First-principles data

Task: estimate the PBE+D3(BJ) result for a sheet of Janus SnSSe (P3m1) (layer number N = 1).
Answer: effective mass of electrons 0.34 m₀

Task: estimate the DFT (r2SCAN) result for SrCaSn2O6 (Fm-3m).
Answer: effective mass of electrons 0.22 m₀